With PBEsol, we obtain for the band of the Ru-C stretch of CH bonded to two C and Ru (mixed with the skeletal bend at C bonded to three C and Ru; skeletal bend at Ru bonded to five C and two O; one mode per cell) at the reacting site after the step O-H* + Ru(EtCp)(dmpd) → O-Ru(dmpd)* + EtCpH (dmpd = 2,4-dimethylpentadienyl) on alpha-cristobalite SiO$_2$ (101) surface carrying 4.9 × 10¹⁴ single silanols/cm² (1.6 nm² cell) (remark: the product may have lower forms) a mean bond distance of the stretching bonds of 2.130 angstrom.
With rev-vdW-DF2, we obtain for the band of the N-H stretch of weakly hydrogen-bonded NH bonded to two Si (one mode per cell) at the reacting site after the step Ru(dmbd)(CO)3 → Ru(dmbd)(CO)2* + CO (dmbd = 2,3-dimethylbutadiene) on NH$_2$/NH-terminated β-Si$_3$N$_4$(0001) (6.0 NH$_2$ nm⁻², 6.0 NH nm⁻²) (1.5 nm² cell) (remark: the product may have lower forms) a mean bond distance of the stretching bonds of 1.027 angstrom.
Calculations on the band of the antisymmetric Hf-O stretch of O bonded to four Hf (one mode per cell) at the reacting site before the step O-H* + O-Hf(OH)3* → (O)2Hf(OH)2* + H2O (earlier: HfCl4 binds at O-H and loses Cl as HCl, then H2O replaces the grafted group's Cl with OH, releasing HCl (three times)) on hydroxylated monoclinic HfO2(-111), with 2.3 terminal OH and 2.3 bridging OH per nm² (1.3 nm² cell) with PBEsol yield a mean bond distance of the stretching bonds of 2.213 angstrom.
With PBEsol, we obtain for the band of the antisymmetric Si-C stretch of C bonded to four Si (mixed with the bend of SiH bonded to C and two Si; skeletal bend at C bonded to four Si; one mode per cell) at the reacting site after the step SiH2Cl2(g) → SiHCl2* + H* (at the two atoms of one dimer (bare Si and bare C)) on clean Si(001)-(2×1) surface (2.4 nm² cell) (remark: the product may have lower forms) a mean bond distance of the stretching bonds of 1.959 angstrom.
With rev-vdW-DF2, we obtain for the band of the Ga-O stretch of OH bonded to Ga and Mo (one mode per cell) at the reacting site after the step O-H* + MoO2Cl2 → O-MoO2Cl* + HCl on OH-terminated amorphous InGaZnO$_4$ (6.9 OH nm⁻²) (1.2 nm² cell) (remark: one small patch, and a learned potential made the glass; the product may have lower forms) a mean bond distance of the stretching bonds of 1.870 angstrom.
With PBEsol, we obtain for the band of the O-H stretch of hydrogen-bonded OH bonded to two Al (the higher in wavenumber of 2 such; one mode per cell) at the reacting site before the step O-SiMe3* + Al2Me6 → O-Al2Me5* + SiMe4 (earlier: SiMe3(NMe2) binds at O-H and loses NMe2 as HNMe2) on surface-hydroxylated α-Al$_2$O$_3$(0001) with bridge-bonded OH at an areal density of 15.3 nm⁻² (1.4 nm² cell) a mean bond distance of the stretching bonds of 0.971 angstrom.